## Ag2MgSiS4 (Pc), carriers: electrons
HSE06 with spin-orbit coupling where it matters, over all directions results
electron band mass: 0.26 mₑ

## Bi5Nb3O15 (#30)
HSE06 with spin-orbit coupling where it matters results
electron band mass: 0.86 mₑ

## Zn2BeO3 (Imm2)
HSE06 with spin-orbit coupling where it matters, over all directions results
electron band mass: 0.34 mₑ

## K2SnO3 (Pnma)
r²SCAN, without spin-orbit coupling, over all directions results
electron band mass: 0.45 mₑ

## O20Sn7Ti3 (#65), carriers: electrons
HSE06 with spin-orbit coupling where it matters, over all directions results
electron band mass: 1.70 mₑ

## Ag3Bi7S12 (C2/m)
r²SCAN+rVV10, without spin-orbit coupling, over all directions results
electron band mass: 0.35 mₑ

## YAG (Al5O12Y3)
r²SCAN, without spin-orbit coupling, over all directions results
electron band mass: 1.13 mₑ

## defect chalcopyrite CdIn2Se4 (#82)
HSE06 with spin-orbit coupling where it matters, over all directions results
electron band mass: 0.16 mₑ
expt.: CdIn2Se4 (α, P-42m): electron mass 0.15 m_e (300 K, thermoelectric power)

## MoN3Y (#15)
r²SCAN, over all directions results
electron band mass: 1.64 mₑ

## epsilon-In2S3
r²SCAN+rVV10, without spin-orbit coupling, over all directions results
electron band mass: 0.11 mₑ

## zircon-type LuVO4 (I41/amd)
r2SCAN results
electron band mass: 1.21 mₑ

## Cs3I7Sn2 (#139)
r²SCAN+rVV10, without spin-orbit coupling, over all directions results
electron band mass: 0.20 mₑ

## Ca3SnTe4 (#166)
r²SCAN+rVV10, without spin-orbit coupling, over all directions results
electron band mass: 0.46 mₑ

## MoN2Y (#2)
r²SCAN, without spin-orbit coupling, over all directions results
electron band mass: 0.99 mₑ

## Cl5In2Sc (#15)
r²SCAN+rVV10, without spin-orbit coupling, over all directions results
electron band mass: 2.07 mₑ

## Ca4O5Zn (#12), carriers: both
HSE06 with spin-orbit coupling where it matters, over all directions results
electron band mass: 0.43 mₑ

## AlF3H2Rb2 (#65)
r²SCAN, without spin-orbit coupling, over all directions results
electron band mass: 1.45 mₑ

## CaSc2O4 (Cmce)
r²SCAN, without spin-orbit coupling, over all directions results
electron band mass: 0.67 mₑ

## GeIn2MgN4 (#121)
HSE06 with spin-orbit coupling where it matters, over all directions results
electron band mass: 0.18 mₑ

## MgZn3O4 (Cm)
r2SCAN results
electron band mass: 0.26 mₑ

## Sr7W4O19 (C2/m)
r2SCAN results
electron band mass: 1.45 mₑ

## K2MgSiTe4 (I-42m)
r2SCAN results
electron band mass: 0.44 mₑ

## BrGeI (#156)
r²SCAN, without spin-orbit coupling results
electron band mass: 0.39 mₑ

## Ba2La2O5 (Pnma)
HSE06 with spin-orbit coupling where it matters, over all directions results
electron band mass: 0.54 mₑ

## Mg2N2Sr (#164), carriers: electrons
HSE06 without spin-orbit coupling, over all directions results
electron band mass: 0.25 mₑ

## cubic CdS (#216)
r²SCAN+rVV10, without spin-orbit coupling, over all directions results
electron band mass: 0.16 mₑ
expt.: CdS (P63mc): electron mass 0.2 m_e (at Γ)

## ordered Ga0.5Al0.5Sb (#160)
r²SCAN, without spin-orbit coupling, over all directions results
electron band mass: 0.07 mₑ

## HfO8S2 (#62)
r²SCAN+rVV10, without spin-orbit coupling, over all directions results
electron band mass: 1.55 mₑ

## Sn3GeO8 (P3221)
r²SCAN, without spin-orbit coupling, over all directions results
electron band mass: 0.37 mₑ

## O7PbTi3 (#11)
HSE06 with spin-orbit coupling where it matters, over all directions results
electron band mass: 3.36 mₑ

## MgSnP2 (I-42d)
r2SCAN results
electron band mass: 0.19 mₑ

## AgCl5Fe (#15)
HSE06 with spin-orbit coupling where it matters results
remark: without spin-orbit coupling
electron band mass: 0.88 mₑ